Computed values

When TaSSe (P-3m1) (P-3m1 order with 25% unlike pairs) is calculated with DFT-PBE (remark: doubtful: it includes the strain energy of another functional's geometry), the configurational energy (P63mc ordering taken as zero) is -0.007 meV per atom. We ran DFT-r2SCAN on trigonal ordered Hg0.5Mg0.5Se (P3m1) (P3m1 atomic arrangement with 38% mixed pairs) and found that its configurational energy (P63mc ordering taken as zero) is -3.592 meV per atom. We ran rSCAN on GaAl2N3 (P3m1) (P3m1 order with 17% unlike pairs) (remark: doubtful: it includes the strain energy of another functional's geometry) and found that its configurational energy (P63mc ordering taken as zero) is -0.549 meV per atom.